DFT results

According to r²SCAN on HSE06 geometries, the Sc_Al–Hf_Al center in AlN (charge 0, spin 1/2, about C1 symmetry, nucleus: Al with 4 N at 1.84 to 1.91 Å, 3.14 Å from the atom with the most spin) (remark: the isotropic part lacks core polarization) has an a_iso(²⁷Al) of 17.3 MHz and a ²⁷Al anisotropic hyperfine constant b (A∥ = a + 2b) of 0.82 MHz.